Calculated properties

| Compound | Symmetry | Case | Functional | Remark | Result |
|---|---|---|---|---|---|
| reaction in which aqueous F⁻ cleaves the Si-Cl bond of SiCl₃-Cl | - | 1 M etchant, 3 more waters treated explicitly, associative channel | r2SCAN-D4/SMD//B3LYP-D4 | this method missed its lab check; the change with temperature is unreliable; rough, as its top isn't a saddle | log₁₀(k_TST/s⁻¹) per bond (80 °C, [etchant] = 1 M) 5.5 |
| OH-terminated α-quartz SiO₂(0001) (geminal silanols, 9.7 OH/nm²) | - | etch step (*O)SiF3 + HBr(g) → *OH + SiBrF3(g) (HBr breaking the last Si-O back bond; once the site has reacted with 1 HF), 1.44 nm² slab model | rev-vdW-DF2//r2SCAN+rVV10 | not checked against measurements | initial-state adsorption energy Ead (negative for binding) -0.24 eV; reaction energy from separated reactants to separated products 0.23 eV; energy of the adsorbed products relative to the separated reactants -0.15 eV; desorption energy E_des of the volatile product 0.38 eV |
| P solute at the Σ9(221)[1-10] STGB in bcc Mo | - | most energetically favourable site, 1 impurity atom per 0.89 nm² | r2SCAN meta-GGA | - | minimum P-Mo distance from the solute 2.35 angstrom; net atomic charge of the P solute (Bader) -1.14 e; V_Voronoi of the P solute 13.9 Å3 |
| amorphous In-Zn-O with In:Zn = 1:3 | - | O atom (neighbours Zn at 1.97 Å (which has 4 O), Zn at 2.01 Å (4 O), Zn at 2.01 Å (4 O), Zn at 2.07 Å (4 O); 2.76 Å from the defect) at interstitial H (charge -1; as H on metal; nearest metals Zn at 1.6 Å, Zn at 1.9 Å, In at 2.7 Å, Zn at 2.9 Å and Zn at 2.9 Å) | r2SCAN meta-GGA | such values missed their lab check; a learned potential made the glass; usually not the lowest form at this charge; includes a lasting rearrangement of the glass | electric quadrupole coupling constant C_Q of the O-17 nucleus 4.54 MHz; asymmetry ηQ of the quadrupole coupling tensor 0.09 |
| H_i in a-In-Ga-Zn-O (In:Ga:Zn = 1:1:4) | - | - | DD-PBE0 | a learned potential made the glass; leaves out levels buried in the valence band | site-to-site spread (SD) of the occupied H Kohn-Sham eigenvalue, charge state -1 0.20 eV |
| reaction Co(iPr-amd)* → Co* + iPr-amd* on Al/Co-terminated CoAl(110) | - | iPr-amd: N,N'-diisopropylacetamidinate | harmonic transition-state theory on r2SCAN+rVV10//rev-vdW-DF2 | the same calculation in rev-vdW-DF2 missed its lab check on barriers; the energy of spin polarization is rev-vdW-DF2's; the program warned about an electronic state; the slab's lower magnetic state isn't used | log10 k_fwd (s⁻¹) at 200 °C 5.4; log10 k_fwd (s⁻¹) at 300 °C 6.8; log10 k_fwd (s⁻¹) at 400 °C 7.7; log10 of the reverse rate coefficient in s⁻¹ per surface site at 300 °C, for unit coverages of the reacting species 8.9 |
| the gas-phase reaction Mo(OtBu)6 + NH3 → Mo(NH2)(OtBu)5 + tBuOH | - | - | transition-state theory on ωB97M(2)//PBE0-D3(BJ) | not checked against measurements; the barrier from the reactants' complex may be much higher | log10(k_obs/s⁻¹) under pseudo-first-order conditions, 100 Pa co-reactant, 200 °C -19.5; log10(k_obs/s⁻¹) under pseudo-first-order conditions, 100 Pa co-reactant, 300 °C -16.0; log10(k_obs/s⁻¹) under pseudo-first-order conditions, 100 Pa co-reactant, 400 °C -13.4 |
| gas-phase bond fission of SiHFBrI yielding SiHBrI + F | - | - | r2SCAN-D4//ωB97X-D3(BJ) | not checked against measurements | BDE at 0 K 6.24 eV |
| Cl⁻ production by DEA to gas-phase CoCl(NH₂) with Co(NH₂) as the neutral fragment | - | - | PBE0-D3(BJ)//ωB97X-D3(BJ) | not checked against measurements | thermochemical reaction threshold ΔE(0 K) 1.03 eV |
| the gas-phase dissociative electron attachment e⁻ + GaMe2(O2CH) → GaMe(O2CH) + CH3⁻ | - | - | CCSD(T)//ωB97X-D3(BJ) | not checked against measurements | thermochemical reaction threshold ΔE(0 K) 3.33 eV |
| a 4-atom Co cluster on monolayer WS2 | - | lowest form found, unreacted with the surface | HSE06+D3(BJ)//r2SCAN+rVV10 | the same calculation in r2SCAN+rVV10 missed its lab check; rests on an intact structure that is metastable against reacting with the surface | fragmentation energy into adsorbed clusters of 2 and 2 atoms 1.46 eV |
| amorphous TiO₂ surface with an OH density of 4.1 nm⁻² | - | reaction MoCl5 → MoCl4* + Cl* at a full inhibitor layer of aniline (bound by aniline + OH* → C6H6N* + H2O; 2.7 per nm²), less one molecule per cell,, surface cell area 1.46 nm², p = 10 Pa | transition-state theory on HSE06-D3(BJ)//r2SCAN+rVV10 | not checked against measurements; one patch of a glass that a learned potential made; the product can fall back, so it assumes a further step that takes 1 s; with estimated vibrations | log10(r_net / s⁻¹) per site at 250 °C, competing reactions neglected -3.3; log10(r_net / s⁻¹) per site at 400 °C, competing reactions neglected -2.7; log10(r_net / s⁻¹) per site at 550 °C, competing reactions neglected -4.6 |
| clean monoclinic HfO₂(-111) | - | ordered monolayer of the sulfonic acid C4H10O3S (R-SO3H → RSO3* + H*, R = butyl, H* on a surface anion) | optB88-vdW on rev-vdW-DF2 geometries | not checked against measurements; a small difference, which magnifies errors | grafting energy per additional molecule between grafting densities of 2.29 and 4.58 nm⁻² (negative = favourable) -2.0 eV |
| t-phase ZrO₂ (P42/nmc) with 3.12% Ba (cation-site basis) and 1.56% compensating O vacancies (O-site basis) | - | fully relaxed, single Zr₃₁BaO₆₃ SQS | r2SCAN+rVV10 | not checked against measurements | shortest pseudocubic lattice parameter 5.107 angstrom; middle pseudocubic lattice parameter 5.108 angstrom; longest edge of the pseudocubic cell 5.217 angstrom |
| alpha-alumina | - | C_Al–V_Al complex, charge +3, spin 5/2, about C1 symmetry, nucleus: O with 4 Al at 1.86 to 2.07 Å, 2.46 Å from the atom with the most spin | HSE06 hybrid DFT | - | isotropic hyperfine parameter a for ¹⁷O -4.16 MHz; b(¹⁷O) in A∥ = a + 2b -5.07 MHz; electric quadrupole interaction constant eQV_zz/h of O-17 -0.87 MHz; asymmetry of the EFG tensor 0.72; Voronoi atomic spin population ρ 0.155 electrons; Ns↑ − Ns↓ in the atom's PAW sphere 0.004 electrons |
| InAl7N8 | Cm | Mo on In's site, an ordered alloy | r2SCAN meta-GGA | the spin is unsure | no. of unpaired electrons for defect charge +3 0.0; no. of unpaired electrons for defect charge +2 1; no. of unpaired electrons for defect charge +1 2; no. of unpaired electrons for defect charge 0 3; no. of unpaired electrons for defect charge -1 4; on-site magnetic moment of Mo in the +2 charge state, integrated over the PAW sphere 0.80 μ_B |
| a single Al adatom on bare GaN(10-10) | - | - | rev-vdW-DF2 | the same calculation in r2SCAN+rVV10 missed its lab check on metal adatoms | atomic adsorption energy with respect to the isolated atom (negative means binding) -2.898 eV |
| reaction CH₂NH₂(a) → CHNH₂(a) + H(a) on RhSi(011) in the MnP structure with Si termination (axes b < a < c) | - | - | optB88-vdW//rev-vdW-DF2 | the same calculation in rev-vdW-DF2 missed its lab check | reaction barrier measured from the adsorbed reactant 0.83 eV |
| HN(CH3)2 adsorbed on Ir(111) | - | - | detailed balance with unit sticking on RPBE//rev-vdW-DF2 | the same calculation in rev-vdW-DF2 missed its lab check on binding energies | log10 of the desorption rate constant in s⁻¹ at 200 °C 12.6; log10 of the desorption rate constant in s⁻¹ at 300 °C 13.4; log10 of the desorption rate constant in s⁻¹ at 400 °C 13.9 |
| a-MgAl₂O₄ | - | reaction Al-O + H2O → Al-OH + H-O of one molecule with one Al-O bond, at one 1.84 Å bond picked for a low transition state, with the attacked Al bonded to 5 O, and the leaving O to 2 Al and 1 Mg at angles of 94° and 141° to the bond, at the transition state | r2SCAN+rVV10 | a learned potential made the glass; other bonds change too; leaves out any barrier to the bond's final parting | attacked-Al Bader charge 2.51 e; net atomic charge of the leaving O from Bader analysis -1.57 e; Bader charge q of the O from the incoming molecule -1.38 e; q_Bader(transferred H) 0.62 e |
| gaseous Ir(Me-amd)(CO) | - | name: carbonyl(N,N'-dimethylacetamidinato)iridium | PBE0-D3(BJ)//ωB97X-D3(BJ) | not checked against measurements | ionization energy without geometry relaxation 6.93 eV; IP_ad 6.70 eV; vertical electron affinity 0.69 eV; adiabatic electron affinity (rearranged anion) 1.25 eV; VDE of the anion after isomerisation 2.56 eV |
| the gas-phase dissociation As(OEt)⁻ → As⁻ + OEt | - | - | ωB97M-V//ωB97X-D3(BJ) | not checked against measurements; a structure keeps a stray imaginary mode | dissociation energy D_0 2.77 eV |
| CoCp2 adsorbed on Ru(0001), with a full layer of H in fcc hollows | - | not dissociated, surface concentration 0.99E14 cm-2 | r2SCAN+rVV10 | - | min. nonbonded d(H···Ru), H in adsorbate, Ru in surface 2.99 angstrom; largest Δd(Co-C) on adsorption -0.076 angstrom; largest change in C-C bond length on adsorption 0.024 angstrom |
| CH₃I* -> CH₃* + I* on δ-Ni₂Si(100) with Ni termination, in the b < a < c setting | - | - | rev-vdW-DF2 | this method missed its lab check | reaction barrier measured from the adsorbed reactant 0.51 eV; apparent activation energy relative to the gas-phase reactant -0.64 eV |
| Si(100)-(2×1) with the dangling bond of every dimer atom saturated by one H | - | Cl atom (in Cl3Ge; bonded to Ge; one of 3 alike) of reacted GeCl4 (split into Cl3Ge (on Si) and Cl (on Si)), surface coverage 0.85 nm⁻² | HSE06 ΔSCF on r2SCAN+rVV10 geometries | its lab check passed, but had no case like this; other products may be lower | Cl 2p3/2 BE (vs. E_vac of the adsorbate-free surface, one-point calibration to experiment) 203.66 eV |
| Mn at the coincidence interface of Cu(111) with C-terminated 3C-SiC(-1-1-1) | - | substituting on the most open Cu site, one solute atom per 0.72 nm², matched at 13:9 surface cells, rotated by 13.9°, SiC strained by -1.4% and -1.4% | r2SCAN meta-GGA | not checked against measurements; an idealized interface, with no sites tried inside the SiC | segregation energy relative to a substitutional site in bulk Cu (negative = favorable segregation) -0.03 eV |
| the gas-phase dissociative electron attachment e⁻ + Mo(CO) → Mo⁻ + CO | - | - | CCSD(T)//ωB97X-D3(BJ) | not checked against measurements | thermochemical reaction threshold ΔE(0 K) -0.40 eV |
| gas-phase reaction W(iPr)F5 → WF5 + iPr | - | - | r2SCAN-D4//PBE0-D3(BJ) | - | bond dissociation energy at 298 K (as an enthalpy) 193.4 kJ mol⁻¹ |
| Si-terminated NiSi₂(111) with one Ni atom 0.7 Å below the surface replaced by Hf | - | - | r2SCAN+rVV10 on rescaled rev-vdW-DF2 geometries | the same calculation in rev-vdW-DF2 missed its lab check on pure metals; reference state: a whole plane shifted sideways, so it may depend on the slab's size; reference state: metastable, as a structure with a displaced host atom lies lower | seg. energy (ref. like site at depth 3.8 Å, negative favors this site) -1.78 eV |
| Ce:HfO₂ in the antipolar Pbca phase, 6.25 cation% Ce | - | fully relaxed, single Hf₃₀Ce₂O₆₄ SQS | DFT-LDA | - | shortest pseudocubic lattice parameter 4.980 angstrom; middle pseudocubic lattice parameter 5.029 angstrom; longest edge of the pseudocubic cell 5.194 angstrom |
| gaseous AlMe(O2CH) | - | name: (formato)(methyl)aluminium | binary-encounter-Bethe (BEB) theory on Hartree-Fock orbitals with an ωB97M-V threshold | not checked against measurements | total EI cross section (8 eV) 0.179 Å²; total EI cross section (10 eV) 0.616 Å²; total EI cross section (12 eV) 1.01 Å²; total EI cross section (15 eV) 1.82 Å²; total EI cross section (20 eV) 3.80 Å²; total EI cross section (30 eV) 6.86 Å² |
| SrHgPb | P63mc | r2SCAN structure | HSE06 + Boltzmann transport with a constant relaxation time | the same calculation in r2SCAN missed its lab check on Hall coefficients for a constant mean free path | ordinary Hall coefficient R0 at 295 K in a weak field parallel to a (negative for electron-like carriers) -43.3 ×10⁻¹⁰ m³/C; low-field ordinary Hall coefficient RH at 295 K for B ∥ c -101 ×10⁻¹⁰ m³/C; orientationally averaged weak-field ordinary Hall coefficient at 295 K -62.5 ×10⁻¹⁰ m³/C |